{"compound": "CaIrO₃", "space_group": "R3̄c", "method": "r2SCAN meta-GGA", "magnitude of the spin contribution to the iridium magnetic moment in the presence of SOC [μ_B]": 0.25}